Task: estimate the r²SCAN result for CsBiNb2O7 (Pmc21).
Answer: shear modulus 40 GPa and Young's modulus 98 GPa

Task: estimate the r²SCAN result for Ni5IrGa2 (Pbam).
Answer: shear modulus 80 GPa and Young's modulus 214 GPa

Task: estimate the r2SCAN+U result for inverse spinel nickel aluminate (#74).
Answer: formation energy -2.73 eV/atom
Experiment gives NiAl2O4 (Fd-3m) a formation enthalpy of -1915.9 kJ/mol, or -2.8367 eV/atom (298 K).

Q: What does r²SCAN give for CuSbAs2 (I-42d)?
A: The formation energy is 0.04 eV/atom.

Task: estimate the r²SCAN result for MoMnB2 (Amm2).
Answer: formation energy -0.49 eV/atom

Task: estimate the r²SCAN result for the (021) surface of Ca₃PdGe₃ (#63).
Answer: adsorption energy of whole H2 in r2SCAN -0.15 eV

Task: estimate the r²SCAN result for the (110) surface of BaZnAs₂O₇ (#14).
Answer: surface energy 0.64 J/m2

Task: estimate the r²SCAN result for L12 YPt₃.
Answer: density 16.28 g/cm³, energy above competing phases -59 meV/atom, cohesive energy 6.33 eV/atom and states at Fermi level 0.72 per eV per atom